Calculated properties

antipolar orthorhombic (Pbca) HfO2 with Y on 6.25% of the cation sites and compensating vacancies on 1.56% of the O sites, clamped to the polar phase's (001) plane at +2% biaxial strain, in its own lowest orientation, one quasi-random Hf30Y2O63 cell by r2SCAN+rVV10 → CN_eff(Y) 6.9, average length of bonds to Y 2.302 angstrom, CN_eff(Hf) 6.6, average length of bonds to Hf 2.140 angstrom, CN_eff(O) 3.4, average length of bonds to O 2.145 angstrom
an extra Ga atom in amorphous La2Si2O7, charge 0, mean over cells' lowest sites by DD-PBE0 on r2SCAN geometries (remark: not checked against measurements; a learned potential made the glass) → incorporation energy relative to an isolated Ga atom -0.55 eV
β-Si3N4 (P63/m), vacancy of Si next to interstitial H, net spin 0 μB at charge -1 and 1 μB at charge -2, in a metastable form at charge -1 by HISS (remark: one charge is never the lowest (negative U); such values missed their lab check) → FWHM at 0 K of the luminescence from electron capture by a centre of charge -1 0.66 eV, emission FWHM at 0 K for hole capture in charge state -2 0.63 eV
zinc-blende GaAs (F-43m), O on As's site next to Si on Ga's site, charge +1, spin 1/2, about C1 symmetry, nucleus: Ga with 4 As at 2.45 to 2.47 Å, 4.09 Å from the atom with the most spin by HSE06 (remark: this charge is never the stable one; the isotropic part lacks core polarization) → ⁶⁹Ga isotropic hyperfine coupling 106 MHz, Ga-69 dipolar hyperfine constant A_dip (A∥ = A_iso + 2A_dip) 4.74 MHz